Formula & Space group & System & Theory & Remark & Result \\
\hline
orthorhombic Ba₂ZnAs₂ & Ibam, #72 & Ba–Zn antisite pair, charge: 0 & r2SCAN+rVV10 & ends as another defect, in which an exchanged atom lies far from the site that it was given & site-exchange energy for two neighboring atoms 3.48 eV \\
(11-21)-oriented hexagonal ErAgPb surface & P-62m, #189 & top layer half a layer of AgPb, then Er & r2SCAN meta-GGA & - & work function Φ 3.67 eV \\